| Formula | Space group | System | Functional | Remark | Result |
|---|---|---|---|---|---|
| single Au atom inserted into an amorphous SiN:H network with 20 at.% H | - | charge: +1, configurational average over supercells | HSE06 on r2SCAN geometries | not checked against measurements; the glass is a bond-switching model; the guest binds to a flaw of the glass in some cells | ΔE‡ for 10 Å migration from the lowest-energy site 2.18 eV |
| HfSSe (Se-Hf-S from the top) on GaSe in the AbbA BaC stacking | - | stacking sequence read from the bottom up, capital letters denote anions, lattice-matched by strain | rev-vdW-DF2 | not checked against measurements | VBM relative to the vacuum level above -6.035 eV; EC − E_vac,top -5.191 eV |
| a-InZnO (In:Zn = 2:1) | - | O atom (bonded to 4 In; 2.56 Å from the defect) at interstitial H (charge -1; as H on metal; nearest metals In at 1.8 Å, In at 1.9 Å, Zn at 2.9 Å, In at 3.0 Å and In at 3.2 Å) | r2SCAN | not checked against measurements; a learned potential made the glass; usually not the lowest form at this charge; without the cell's charged background, about 0.2 eV higher per unit of positive charge; with the core hole its sign may differ | initial-state O 1s core-level binding energy shift relative to the O average in the defect-free film 0.01 eV; initial-state oxygen 1s core-electron binding energy minus that of the same atom without the defect -0.01 eV |
| α-Al2O3 | R-3c | Ru on Al's site, charge +1, spin 1, about C1 symmetry | PBEsol on HSE06 geometries | - | total spin population on the Al atoms 0.04 electrons; total spin population on the O atoms 0.55 electrons; total spin population on the Ru atoms 1.41 electrons |
| hydroxylated m-HfO₂(-111) with terminal and bridging OH coverages of 2.3 and 2.3 nm⁻² | - | O atom (in C2CoNO3; bonded to N) of the adsorbed product of the step Co(CO)3(NO) → Co(CO)2(NO)* + CO, θ = 0.76 nm⁻² | PBEsol ΔSCF on r2SCAN+rVV10 geometries | not checked against measurements; the product may have lower forms; less sure, as electrons probably drifted into a level that the hole pulls down | O 1s core-electron binding energy shift (ΔCEBE) relative to O bound to N in an isolated Co(CO)₃(NO) molecule -1.92 eV |
| In_Hf near the a-HfO₂/a-InGaZn₄O₇ interface | - | 6.0 Å deep in the a-HfO₂ layer measured from interface 2, bonded to 6 O | HSE06 | one site in one model; involves a charge at which the stack's own anions bond to each other; this method missed its lab check | thermodynamic charge-state transition energy (+1/-1) measured from the valence band top of amorphous InGaZn₄O₇ 1.67 eV; thermodynamic transition level (+1/-1), energy below the conduction band minimum of amorphous InGaZn₄O₇ 0.80 eV; thermodynamic charge-state transition energy (+1/-1) measured from the valence band top of amorphous HfO₂ 1.52 eV; thermodynamic transition level (+1/-1), energy below the conduction band minimum of amorphous HfO₂ 4.03 eV |
| 4H-SiC | - | substitutional platinum impurity at the silicon site (PtSi), 4H polytype, charge 0, spin 1, on the hexagonal site of Si, about Cs symmetry, nucleus: Pt with 4 C at 2.03 to 2.09 Å, part of the defect and with the most spin | HSE06 | transition-metal guests' couplings missed their lab check; the ground state is unsure; much of the isotropic part may be the PAW potential's error; the orbital term is left out, and may be large | smallest-magnitude principal ¹⁹⁵Pt HFCC -352 MHz; intermediate-magnitude principal value of the ¹⁹⁵Pt hyperfine tensor -467 MHz; largest-magnitude principal value of the ¹⁹⁵Pt hyperfine tensor -845 MHz; core-polarization contribution to the isotropic ¹⁹⁵Pt hyperfine coupling -420 MHz |
| a-InGaO (In:Ga = 1:5) | - | In atom (bonded to 6 O; 2.81 Å from the defect) at interstitial H (charge -1; as H on metal; nearest metals Ga at 1.7 Å, In at 1.8 Å, Ga at 2.3 Å, In at 2.8 Å and Ga at 3.6 Å) | LAK on r2SCAN geometries | such values missed their lab check, which had only other elements; a learned potential made the glass; usually not the lowest form at this charge | ¹¹⁵In quadrupolar coupling constant C_Q 236 MHz |
| HI(ads) → H(ads) + I(ads) on Rh(111) at 11.9 nm⁻² F precoverage | - | cell cross-section 1.01 nm^2 | RPBE//rev-vdW-DF2 | not checked against measurements; an adsorbed state may be short-lived | ΔE_rxn (species adsorbed separately) -0.55 eV |
| (Li, Al)-codoped ZnO in the rocksalt structure (25% and 25% of cation sites, respectively) | - | σ = 0, single SQS configuration, Zn₂₄Li₁₂Al₁₂O₄₈ | LDA | not checked against measurements | unit-cell edge length a 4.106 Å |
| clean Mo(110) surface after addition of 4.8 S/nm² | - | recoil ejection of S from the surface, outermost S atom with 3 S-Mo bonds to the surface, recoil along the outward surface normal, 0.84 nm² cell, 0 K | r2SCAN+rVV10 on r2SCAN geometries | the same calculation in r2SCAN missed its lab check on differences between elements' cohesive energies | unrelaxed removal energy of neutral S (all atoms fixed) 6.07 eV |
| zinc-blende SiGe | F-43m | Ni on Si's site, an ordered alloy, charge -2, spin 1, about C3v symmetry, nucleus: Si with 4 Ge at 2.37 to 2.41 Å, 3.84 Å from the atom with the most spin, mean of 3 alike | HSE06 | - | integrated spin magnetization in the atom's Voronoi volume 0.015 electrons; s-orbital spin population in the atom's PAW sphere 0.002 electrons; PAW-sphere p spin population of the atom 0.007 electrons |
| O vacancy next to 2 substitutional N on 2 neighboring O sites, near the interface of amorphous SiO₂ on amorphous InGaZnO₄ | - | 3.3 Å from interface 1 on the amorphous InGaZnO₄ side | TASK | one site in one model; a metastable level in HSE06; includes a wider rearrangement of the stack; an unsure charge correction; the same calculation in HSE06 missed its lab check | thermodynamic charge-state transition energy (+4/+3) measured from the valence band top of amorphous InGaZnO₄ 1.34 eV |
| HfZrO₄ | Pc | vacancy-magnesium pair (VO–MgHf), at an O site coordinated by 2 Hf and 2 Zr (mean distance 2.19 Å), magnetic moment 1 μB in charge state -1 and 0 μB in charge state -2, metastable configuration in charge state -1 | HSE06 | such barriers missed their lab check, and real ones can be far lower | electron capture barrier Eb (classical, CCD, initial charge state q = -1) 0.05 eV; non-radiative electron-capture barrier by Marcus theory, starting from charge state -1 0.04 eV |
| a single Zn adatom on TiN(111), with a full layer of O in the places of the next N | - | - | rev-vdW-DF2 | the same calculation in r2SCAN+rVV10 missed its lab check on metal adatoms; an idealized termination | Ead, free-atom reference (negative for exothermic adsorption) -0.146 eV |
| Cu | Fm-3m | I atom adsorption on the (111) surface, unreconstructed stepped (332) surface with 11.7 Å wide terraces separated by close-packed, {111}-microfaceted B steps, one I every 7.6 Å along the step direction | r2SCAN+rVV10 on rescaled PBEsol geometries | this method missed its lab check | energetic preference for the best step site over the best terrace site (positive for accumulation at steps) 0.21 eV; change in step formation energy per unit length when I moves from a terrace site to a step site -27 meV/Å; log10 of the step-to-terrace site occupancy ratio (most stable site of each, dilute Boltzmann estimate at 25 °C) 3.5; log10 of the step-to-terrace site occupancy ratio (most stable site of each, dilute Boltzmann estimate at 200 °C) 2.2; log10 of the step-to-terrace site occupancy ratio (most stable site of each, dilute Boltzmann estimate at 400 °C) 1.5 |
| scission of surface-bound Hf(NH)Br into surface-bound HfBr and NH on the Hf/N termination of HfN(100) | - | - | harmonic transition-state theory on optB88-vdW//rev-vdW-DF2 | the same calculation in rev-vdW-DF2 missed its lab check on barriers | log10(kf/s⁻¹) at 200 °C -14.9; log10(kf/s⁻¹) at 300 °C -10.0; log10(kf/s⁻¹) at 400 °C -6.5; log10 of the reverse rate coefficient in s⁻¹ per surface site at 300 °C, for unit coverages of the reacting species 9.9 |
| Zn and Ge co-doped wurtzite GaN (4.17% and 4.17% of cation sites, respectively) | - | σ = 0, single SQS configuration, Ga₄₄Zn₂Ge₂N₄₈ | HSE06 on r2SCAN+rVV10 geometries | this method missed its lab check | theoretical band gap Eg (counting any defect levels) 3.03 eV |
| β-Si₃N₄(0001) with surface group densities of 6.0 nm⁻² for NH₂ and 6.0 nm⁻² for NH | - | etch step (*N)HfF3 + HF(g) + H2O(g) → *NH + HfF4(g) + H2O(g) (HF breaking the last Hf-N back bond, with H2O as the proton's relay; once the site has reacted with 2 HF; Hf in place of the reacting Si atom; the site also has a dative bond to *NH2), supercell cross-section 1.50 nm² | transition-state theory on HSE06-D3(BJ)//r2SCAN+rVV10 with a ωB97M-V cluster correction | r2SCAN+rVV10 missed its lab check on barriers; a higher saddle may lie on the way; the products lie above the transition state | log10 of the rate constant in s⁻¹ for reaction from the adsorbed state at 25 °C -7.7; log10 of the rate constant in s⁻¹ for reaction from the adsorbed state at 250 °C 0.7; log10 of the rate constant in s⁻¹ for reaction from the adsorbed state at 600 °C 5.2 |
| otherwise H-saturated Si(110) surface | - | band of the Si-H stretch of SiH bonded to three Si (2 modes per cell) at the reacting site after the step Br* + H* → HBr(g) (at two bonded surface atoms (Ge-Br and Ge-H)), supercell cross-section 1.3 nm² | PBEsol | the product may have lower forms | mean harmonic wavenumber weighted by IR intensity 2078 cm-1 |
| aqueous cleavage of the Ge-O bond of Ge(GeH3)3-OH (a cluster model of germanium) by acid hydrolysis with H3O⁺ | - | associative attack at 1 molar etchant, with 3 more water molecules included explicitly | ωB97M-V/C-PCM//B3LYP-D4 | this method missed its lab check; the vibrations don't confirm a saddle | ΔG‡ at 25 °C (maximum rise in G from the reactants or any prior minimum) 40.0 kJ mol⁻¹; log10 of the Eyring rate constant per bond (s⁻¹) at 25 °C and 1 M etchant 5.8 |
| gas-phase conversion of Pt(CH₃)₂(CO)₂ to Pt(CH₃O)(CH₃)(CO)₂ via protonolysis by CH₃OH with release of CH₄ | - | - | PW6B95-D3(BJ)//ωB97X-D3(BJ) | the same calculation in ωB97M-V missed its lab check on activation energies | activation enthalpy ΔH‡ at 298 K for the singlet pathway from isolated reactants 163.4 kJ mol⁻¹ |
| amorphous Hf2Si2O5N2 | - | reaction Si-O + HBr → Si-Br + H-O of one molecule with one Si-O bond, at one 1.67 Å bond picked as typical, with the attacked Si bonded to 2 O and 2 N, and the leaving O to 2 Si at an angle of 129° to the bond | r2SCAN on r2SCAN+rVV10 geometries | not checked against measurements; a learned potential made the glass; other bonds change too; the search is unsure in glasses with a metal | pre-reaction complex (PRC) formation energy from the free gas molecule and the empty glass host 2.37 eV |
| hexagonal La₂O₃ | - | silicon-fluorine pair (SiLa–FO), charge +1, spin 1/2, on the O site with 6 La at a mean 2.73 Å, about C1 symmetry, nucleus: Si with 4 O at 1.65 to 1.68 Å, part of the defect, 3.97 Å from the atom with the most spin | r2SCAN on HSE06 geometries | this charge is never the stable one; the cell is far too small for this state; the isotropic part lacks core polarization | Fermi-contact hyperfine coupling a for silicon-29 -14.1 MHz; ²⁹Si anisotropic hyperfine parameter b (with A∥ = a + 2b) -0.33 MHz |